Calculated properties

PBEsol gives Ca$_3$AgAu$_2$PSb$_2$ (space group Pm) an energy of mixing from Ca3Ag3PSb2 and Ca3Au3PSb2 in the P-6 structure of 0.064 meV/atom.
AM05 predicts that Ca$_3$Ag$_2$AuPSb$_2$ (space group Pm) (remark: doubtful: it includes the strain energy of another functional's geometry) has an energy of mixing from Ca3Ag3PSb2 and Ca3Au3PSb2 in the P-6 structure of 0.244 meV/atom.